Q: What does DFT (r2SCAN) give for the Y-Pt compound Y$_5$Pt$_2$ [C2/c, #15]?
A: The heat of formation is -0.86 eV/atom.

Task: estimate the DFT (r2SCAN) result for Ra$_2$RhNbO$_6$ (radium rhodium niobium oxide) [Fm$\bar{3}$m, #225].
Answer: heat of formation -2.56 eV/atom

Q: What does DFT (r2SCAN) give for Ti$_5$Si$_2$Te [I4/mcm, #140]?
A: The heat of formation is -0.77 eV/atom.

Task: estimate the DFT (r2SCAN) result for LTON (LaTiO$_2$N) [P1, #1].
Answer: heat of formation -2.96 eV/atom

Task: estimate the DFT (r2SCAN) result for MAB phase Mn2AlB2 [Cmmm].
Answer: heat of formation -0.40 eV/atom

Q: What does DFT (r2SCAN) give for YFe2 [I41/amd]?
A: The heat of formation is 0.04 eV/atom.

Task: estimate the DFT (r2SCAN) result for U2W3Si4 [P21/c].
Answer: heat of formation -0.35 eV/atom

Task: estimate the DFT (r2SCAN) result for the Mg-Pd-Zn compound Mg$_8$Pd$_2$Zn [C2/m, #12].
Answer: heat of formation -0.31 eV/atom

Q: What does DFT (r2SCAN) give for Cu6Zn [R-3]?
A: The heat of formation is -0.04 eV/atom.

Task: estimate the DFT (r2SCAN) result for Ni5Ir4Si4 [I4/m].
Answer: heat of formation -0.44 eV/atom

Task: estimate the DFT (r2SCAN) result for PbLa$_3$O$_6$ (lead lanthanum oxide) [R$\bar{3}$, #148].
Answer: heat of formation -3.03 eV/atom

Q: What does DFT (r2SCAN) give for the Sc-Ni-Rh-Ga compound Sc$_4$Ni$_2$RhGa [R$\bar{3}$m, #166]?
A: The heat of formation is -0.66 eV/atom.

Q: What does DFT (r2SCAN) give for Rb$_3$K(TeO$_3$)$_2$ [P$\bar{3}$m1, #164]?
A: The heat of formation is -1.62 eV/atom.

Q: What does DFT (r2SCAN) give for the Hf-Cu-Au compound HfCuAu [I4mm, #107]?
A: The heat of formation is -0.37 eV/atom.

Q: What does DFT (r2SCAN) give for CaAg2P2 [I4/mmm]?
A: The heat of formation is -0.45 eV/atom.

Task: estimate the r²SCAN+U result for ZnFe(O$_2$)F$_5$ [Imma, #74].
Answer: heat of formation -1.97 eV/atom

Task: estimate the DFT (r2SCAN) result for CuCd$_2$V$_2$O$_8$ (copper cadmium vanadium oxide) [P$\bar{1}$, #2].
Answer: heat of formation -1.94 eV/atom

Task: estimate the DFT (r2SCAN) result for La3Y2Mg3 [Immm].
Answer: heat of formation -0.07 eV/atom

Task: estimate the DFT (r2SCAN) result for Ti$_6$IrTe$_2$ (titanium iridium telluride) [P$\bar{6}$2m, #189].
Answer: heat of formation -0.59 eV/atom

Q: What does DFT (r2SCAN) give for YRu$_4$Si$_2$ (yttrium ruthenium silicide) [P4$_2$/mnm, #136]?
A: The heat of formation is -0.64 eV/atom.

Q: What does DFT (r2SCAN) give for AgZnCo$_4$Se$_8$ (silver zinc cobalt selenide) [F$\bar{4}$3m, #216]?
A: The heat of formation is -0.37 eV/atom.

Task: estimate the DFT (r2SCAN) result for the Hf-Co-Zn compound Hf$_3$Co$_2$Zn$_3$ [P$\bar{6}$2m, #189].
Answer: heat of formation -0.27 eV/atom

Task: estimate the DFT (r2SCAN) result for CaLa15Y4 [P4/mmm].
Answer: heat of formation -0.01 eV/atom

Task: estimate the r²SCAN+rVV10 result for CeOBr$_2$ [P6$_3$/mmc, #194].
Answer: heat of formation -2.53 eV/atom

Q: What does DFT (r2SCAN) give for the Y-Mg-In-Sn compound YMgInSn [Pmmm, #47]?
A: The heat of formation is -0.52 eV/atom.

Task: estimate the r²SCAN+rVV10 result for Na$_3$LaNd$_2$Se$_6$ (sodium lanthanum neodymium selenide) [C2/m, #12].
Answer: heat of formation -1.98 eV/atom

Task: estimate the DFT (r2SCAN) result for the Ca-Y-Ga compound Ca$_3$YGa$_4$ [P4/mmm, #123].
Answer: heat of formation -0.52 eV/atom

Q: What does r²SCAN+rVV10 give for K$_3$NpS$_4$ (potassium neptunium sulfide) [P2/c, #13]?
A: The heat of formation is -1.56 eV/atom.

Task: estimate the DFT (r2SCAN) result for CeCuInS3 [Cmcm].
Answer: heat of formation -1.22 eV/atom

Q: What does r²SCAN+U give for Ag$_2$FeCrO$_4$ (silver iron chromium oxide) [P$\bar{3}$m1, #164]?
A: The heat of formation is -1.41 eV/atom.

Task: estimate the r²SCAN+U result for NiV(PO$_4$)$_2$ [P2$_1$/m, #11].
Answer: heat of formation -2.27 eV/atom

Q: What does r²SCAN+rVV10 give for PtTe2 [P63mc]?
A: The heat of formation is -0.41 eV/atom.
Measurements on PtTe2 (P-3m1) find a formation enthalpy of -14 kcal/mol (298 K).